DFT results

uncovered (111) face of CoSi₂ with a terminal silicon–cobalt–silicon trilayer, surface Co atom (bonded to 7 Si, and to Zr of the adsorbate; 0.6 Å below the adsorbate-free surface's top heavy atom; one of 3 alike) beside intact adsorbed Zr(NMe2)4, adsorbed at a surface density of 0.91 × 10¹⁴ per cm² by r²SCAN on r²SCAN+rVV10 geometries => Co Bader charge (ground state) -1.16 e, net Bader charge of the core-ionized cobalt atom, core-hole charge included -0.87 e
clean Mo(110) vs. amorphous SiO₂ with 4.1 OH/nm², initial uptake of MoO2Br2 after the inhibitor bis(dimethylamino)dimethylsilane (100 Pa; a layer with a one-molecule gap in each cell wherever it stays), precursor supplied at 10 Pa by transition-state theory on r²SCAN+rVV10 (no better than guessing on published processes) (remark: this method missed its lab check on sticking probabilities; first steps on ideal surfaces, not a film's selectivity; one patch of a glass that a learned potential made; the slab has a lower form; this approach missed its lab check on selectivity; uptake on Mo(110) is rough) => log10[uptake rate on Mo(110) / uptake rate on SiO₂] at 250 °C 4.4
zinc-blende aluminum arsenide in No. 216, aluminum antisite on the arsenic site, most stable configuration of each charge state by DFT-HSE06 (remark: not checked against measurements) => relaxation volume in charge state 0 10.3 Å3, lowest (most negative or least positive) strain derivative of the formation energy among defect orientations, (001) biaxial tension, q = 0 -76 meV/%, largest (most positive or least negative) strain derivative of the formation energy among defect orientations, (001) biaxial tension, q = 0 -39 meV/%, dE_f/dε for uniaxial stress ∥ [110] (ε > 0 in tension, q = 0, min. over orientations) -67 meV/%, strain derivative of the defect formation energy for uniaxial stress along [110] (tensile strain positive), charge state 0, maximum over defect orientations -7 meV/%
conversion of [Si(H₃SiO₄)(OH)₃] to [Si(H₃SiO₄)₂(OH)₂] in water with uptake of H₄SiO₄ and release of H₂O, ligand, in any protonation state: silicate by DLPNO-CCSD(T)/CBS//B3LYP-D4 plus ωB97M-V/SMD solvation with no outer waters (remark: not checked against measurements, and ωB97M-V/SMD's mean absolute error on binding constants is 8.1 log units) => common logarithm of the reaction equilibrium constant at 25 °C 1.0
gas-phase reaction cyclo[C(O)CH2CHCHCHCHCHCH] → cyclo[C(O)CH2CHCHCHCHCCH] + H by rev-vdW-DF2//PBE0-D3(BJ) (remark: not checked against measurements; a species has a lower, rearranged form) => ΔH_r(T = 298 K) 392.8 kJ mol⁻¹
(101̄0) surface of AlN with one OH group bound to each outermost aluminum atom and one hydrogen atom to each outermost nitrogen atom, Hf atom (in C6H18HfN3; bonded to 3 N, and to 2 O of the surface) of the adsorbed product of the step O-H* + Hf(NMe2)4 → O-Hf(NMe2)3* + HNMe2, adsorbed at a surface density of 1.08 × 10¹⁴ per cm² by r²SCAN on r²SCAN+rVV10 geometries (remark: the surface is metastable, as it has a lower form; the product may have lower forms) => Hf Bader charge (ground state) 2.44 e, net Bader charge of the core-ionized hafnium atom, core-hole charge included 2.48 e, Bader electron gain ΔN of the adsorbate in response to core ionization (overestimates the transferred charge) 0.24
unsupported 8-cation-layer ZrO₂ (110) slab cleaved from the cubic Fm-3m phase, bare surfaces by one-shot HSE06 on r²SCAN+rVV10 orbitals and geometries (remark: not checked against measurements; the film left that phase as it relaxed, and what it became depends on the search) => slab energy in excess of the bulk crystal divided by the total area of both surfaces 1.172 J m⁻², ΔE_tot w.r.t. the bulk P21/c phase 508.0 meV per cation
OH-terminated α-cristobalite SiO₂(101) bearing 4.9 single Si–OH groups per square nanometer, Hf atom (in C7H12HfNO2; bonded to 2 O, N and 5 C, and to O of the surface) of the adsorbed product of the step O-Hf(C5H5)(NMe2)2* + H2O2 → O-Hf(C5H5)(NMe2)(OOH)* + HNMe2 (earlier: HfCp(NMe2)3 binds at O-H and loses NMe2 as HNMe2), adsorbed at a surface density of 0.61 × 10¹⁴ per cm² by r²SCAN on r²SCAN+rVV10 geometries (remark: the product may have lower forms) => Hf Bader charge (ground state) 2.40 e, net Bader charge of the core-ionized hafnium atom, core-hole charge included 2.41 e, Bader electron gain ΔN of the adsorbate in response to core ionization (overestimates the transferred charge) 0.20